First-principles data

Formula; System; Method; Remark; Result
amorphous SiO2 film on amorphous InGaZnO4; "O atom (bonded to 1 H at 0.97 Å and 2 In at 2.09 to 2.17 Å; bonded to the added H; 0.9 Å into the amorphous InGaZnO4 from the interface) at a Ga vacancy with added 3 H (charge 0; 3.0 Å into the amorphous InGaZnO4 from the interface) in a stack"; HSE06; "one small model of the interface; includes a wider rearrangement of the stack; an unsure alignment; atoms move off their sites"; IAO-derived net atomic charge q(O) in the ground state -0.79 e
a-In–Ga–Zn–O with cation ratio In:Ga:Zn = 3:2:1; "O atom (bonded to 3 Ga; 2.68 Å from the defect) at interstitial H (charge -1; as H on metal; nearest metals In at 1.8 Å, Ga at 1.9 Å, Ga at 2.3 Å, In at 2.6 Å and Ga at 3.7 Å)"; LAK on r²SCAN geometries; "such values missed their lab check; a learned potential made the glass; usually not the lowest form at this charge; includes a lasting rearrangement of the glass"; ¹⁷O quadrupolar coupling constant C_Q 5.16 MHz